Computed values

| formula | case | functional | remark | ΔETS (vs. separated reactants) [eV] | change in transition-state energy on inhibition, inhibited minus uninhibited, most favourable site on each surface [eV] |
|---|---|---|---|---|---|
| amorphous HfO2 surface bearing 6.7 OH groups per nm² | reaction O-H* + HfCpCl3 → O-Hf(C5H5)Cl2* + HCl (HfCpCl3 = trichloro(cyclopentadienyl)hafnium) at a full inhibitor layer of acetylacetone (enol) (bound by Hacac + OH* → C5H7O2* + H2O; 3.3 per nm²), 1.19 nm² cell | optB88-vdW//r2SCAN+rVV10 | not checked against measurements; a surface atom is drawn up, over an unknown barrier; an unconfirmed saddle; one patch of a glass that a learned potential made | 1.11 | 2.30 |
| pristine Ru(0001) | reaction Ru(tmm)(CO)3 → C7H5O3Ru* + H* (by C-H scission; Ru(tmm)(CO)3 = tricarbonyl(trimethylenemethane)ruthenium) at a full inhibitor layer of pinacolborane (bound by HBpin → BC6H12O2* + ½ H2; 2.5 per nm²), 1.57 nm² cell | rev-vdW-DF2//r2SCAN+rVV10 | not checked against measurements; the inhibitors move aside, over an unknown barrier; the top may be a constrained point on the way into the layer | 1.57 | 4.61 |